Task: estimate the PET-MAD-S 1.6 (machine-learned potential) result for Ba<sub>2</sub>Au<sub>6</sub>AlTl<sub>5</sub> [Pm] (remark: without LO-TO splitting).
Answer: top optical phonon 244 cm⁻¹

Task: estimate the r²SCAN result for NiGe<sub>4</sub> [P3<sub>1</sub>21].
Answer: volume 16.7 Å³ per atom

Q: What does r²SCAN give for Sc<sub>5</sub>HfN<sub>6</sub> [C2/m] (uniaxially strained by -0.5% along [100])?
A: The density of states within about 0.4 eV of the Fermi level is 0.122 states/eV per atom, the energy relative to the unstrained cell is 0.422 meV/atom and the uniaxial stress, positive in tension is -2.114 GPa.

Q: What does GGA-PBEsol give for Sn4GeSi3 [Cm] (-0.8% biaxial strain in the (001) plane)?
A: The volume is 26.9 Å³ per atom.